Calculated properties

Crystal; Space group; Theory; Remark; Result; experiment
ScV2O6; Cm; r²SCAN+U; without scattering by spins; "r2SCAN+U phonon thermal conductivity in the a direction at 300 K from Boltzmann transport theory 2.29 W/m-K; lattice thermal conductivity along the b axis at 300 K (BTE, r2SCAN+U) 3.58 W/m-K; r²SCAN+U Boltzmann transport lattice thermal conductivity κ_lat along [001] at 300 K 3.02 W/m-K; largest eigenvalue of κ_lat (r2SCAN+U, phonon BTE, T = 300 K) 3.58 W/m-K; orientation-averaged κph at 300 K with all elements monoisotopic (Boltzmann transport, r2SCAN with a Hubbard U correction) 2.86 W/m-K"; -
NiTeO3; Pnma; r²SCAN+U; without scattering by spins; "r2SCAN+U phonon thermal conductivity in the a direction at 300 K from Boltzmann transport theory 4.46 W/m-K; lattice thermal conductivity along the b axis at 300 K (BTE, r2SCAN+U) 4.82 W/m-K; r²SCAN+U Boltzmann transport lattice thermal conductivity κ_lat along [001] at 300 K 4.39 W/m-K; largest eigenvalue of κ_lat (r2SCAN+U, phonon BTE, T = 300 K) 4.82 W/m-K; orientation-averaged κph at 300 K with all elements monoisotopic (Boltzmann transport, r2SCAN with a Hubbard U correction) 4.61 W/m-K"; -
Nd2CoPtO6; P21/c; r²SCAN+U; without scattering by spins; "r2SCAN+U phonon thermal conductivity in the a direction at 300 K from Boltzmann transport theory 5.52 W/m-K; lattice thermal conductivity along the b axis at 300 K (BTE, r2SCAN+U) 5.09 W/m-K; r²SCAN+U Boltzmann transport lattice thermal conductivity κ_lat along [001] at 300 K 6.24 W/m-K; largest eigenvalue of κ_lat (r2SCAN+U, phonon BTE, T = 300 K) 6.24 W/m-K; orientation-averaged κph at 300 K with all elements monoisotopic (Boltzmann transport, r2SCAN with a Hubbard U correction) 5.57 W/m-K"; -
Cr6O11; P-1; r²SCAN+U; without scattering by electrons or spins; "r2SCAN+U phonon thermal conductivity in the a direction at 300 K from Boltzmann transport theory 20.51 W/m-K; lattice thermal conductivity along the b axis at 300 K (BTE, r2SCAN+U) 19.26 W/m-K; r²SCAN+U Boltzmann transport lattice thermal conductivity κ_lat along [001] at 300 K 19.04 W/m-K; largest eigenvalue of κ_lat (r2SCAN+U, phonon BTE, T = 300 K) 24.45 W/m-K; orientation-averaged κph at 300 K with all elements monoisotopic (Boltzmann transport, r2SCAN with a Hubbard U correction) 20.51 W/m-K"; -
Mg3Nb2O8; C2/c; r²SCAN+U; -; "r2SCAN+U phonon thermal conductivity in the a direction at 300 K from Boltzmann transport theory 4.71 W/m-K; lattice thermal conductivity along the b axis at 300 K (BTE, r2SCAN+U) 5.31 W/m-K; r²SCAN+U Boltzmann transport lattice thermal conductivity κ_lat along [001] at 300 K 6.76 W/m-K; largest eigenvalue of κ_lat (r2SCAN+U, phonon BTE, T = 300 K) 6.85 W/m-K; r2SCAN+U BTE phonon MFP at 50% thermal conductivity accumulation at 300 K 33.3 nm; orientation-averaged κph at 300 K with all elements monoisotopic (Boltzmann transport, r2SCAN with a Hubbard U correction) 5.62 W/m-K"; -
LaMoO3; Pnma; r²SCAN+U+rVV10; without scattering by spins; "r2SCAN+U phonon thermal conductivity in the a direction at 300 K from Boltzmann transport theory 5.44 W/m-K; lattice thermal conductivity along the b axis at 300 K (BTE, r2SCAN+U) 5.20 W/m-K; r²SCAN+U Boltzmann transport lattice thermal conductivity κ_lat along [001] at 300 K 5.59 W/m-K; orientation-averaged κph at 300 K with all elements monoisotopic (Boltzmann transport, r2SCAN with a Hubbard U correction) 5.46 W/m-K; largest eigenvalue of κ_lat (r2SCAN+U, phonon BTE, T = 300 K) 5.59 W/m-K"; -
CrVO4-III; -; r²SCAN+U; without scattering by spins; "r2SCAN+U phonon thermal conductivity in the a direction at 300 K from Boltzmann transport theory 29.27 W/m-K; lattice thermal conductivity along the b axis at 300 K (BTE, r2SCAN+U) 26.47 W/m-K; r²SCAN+U Boltzmann transport lattice thermal conductivity κ_lat along [001] at 300 K 29.07 W/m-K; largest eigenvalue of κ_lat (r2SCAN+U, phonon BTE, T = 300 K) 29.27 W/m-K; orientation-averaged κph at 300 K with all elements monoisotopic (Boltzmann transport, r2SCAN with a Hubbard U correction) 28.42 W/m-K"; -
MnO2; I4/m; r²SCAN+U; without scattering by spins; "r2SCAN+U phonon thermal conductivity in the a direction at 300 K from Boltzmann transport theory 36.41 W/m-K; lattice thermal conductivity along the b axis at 300 K (BTE, r2SCAN+U) 36.41 W/m-K; r²SCAN+U Boltzmann transport lattice thermal conductivity κ_lat along [001] at 300 K 112.03 W/m-K; largest eigenvalue of κ_lat (r2SCAN+U, phonon BTE, T = 300 K) 112.03 W/m-K; orientation-averaged κph at 300 K with all elements monoisotopic (Boltzmann transport, r2SCAN with a Hubbard U correction) 61.70 W/m-K"; thermal conductivity 0.65 W/(m K) (α, 300 K, n-type, hydrothermally synthesized sample)
Li2NiO3; C2/m; r²SCAN+U; -; "r2SCAN+U phonon thermal conductivity in the a direction at 300 K from Boltzmann transport theory 15.53 W/m-K; lattice thermal conductivity along the b axis at 300 K (BTE, r2SCAN+U) 13.98 W/m-K; r²SCAN+U Boltzmann transport lattice thermal conductivity κ_lat along [001] at 300 K 8.88 W/m-K; largest eigenvalue of κ_lat (r2SCAN+U, phonon BTE, T = 300 K) 15.53 W/m-K; r2SCAN+U BTE phonon MFP at 50% thermal conductivity accumulation at 300 K 25.2 nm; orientation-averaged κph at 300 K with all elements monoisotopic (Boltzmann transport, r2SCAN with a Hubbard U correction) 12.76 W/m-K"; -
K2Cu3Ge5O14; P-1; r²SCAN+U+rVV10; without scattering by spins; "r2SCAN+U phonon thermal conductivity in the a direction at 300 K from Boltzmann transport theory 2.07 W/m-K; lattice thermal conductivity along the b axis at 300 K (BTE, r2SCAN+U) 2.29 W/m-K; r²SCAN+U Boltzmann transport lattice thermal conductivity κ_lat along [001] at 300 K 2.21 W/m-K; orientation-averaged κph at 300 K with all elements monoisotopic (Boltzmann transport, r2SCAN with a Hubbard U correction) 2.43 W/m-K; phonon thermal conductivity at 300 K in the direction of best heat conduction, from r2SCAN+U with van der Waals interactions 3.32 W/m-K"; -
Ruddlesden-Popper Sr3Fe2O6; I4/mmm; r²SCAN+U; without scattering by spins; "r2SCAN+U phonon thermal conductivity in the a direction at 300 K from Boltzmann transport theory 5.56 W/m-K; lattice thermal conductivity along the b axis at 300 K (BTE, r2SCAN+U) 5.56 W/m-K; r²SCAN+U Boltzmann transport lattice thermal conductivity κ_lat along [001] at 300 K 4.24 W/m-K; largest eigenvalue of κ_lat (r2SCAN+U, phonon BTE, T = 300 K) 5.56 W/m-K; orientation-averaged κph at 300 K with all elements monoisotopic (Boltzmann transport, r2SCAN with a Hubbard U correction) 5.13 W/m-K"; -
La2MnTiO6; P21/c; r²SCAN+U; without scattering by spins; "r2SCAN+U phonon thermal conductivity in the a direction at 300 K from Boltzmann transport theory 3.75 W/m-K; lattice thermal conductivity along the b axis at 300 K (BTE, r2SCAN+U) 2.82 W/m-K; r²SCAN+U Boltzmann transport lattice thermal conductivity κ_lat along [001] at 300 K 3.85 W/m-K; largest eigenvalue of κ_lat (r2SCAN+U, phonon BTE, T = 300 K) 3.86 W/m-K; orientation-averaged κph at 300 K with all elements monoisotopic (Boltzmann transport, r2SCAN with a Hubbard U correction) 3.44 W/m-K"; -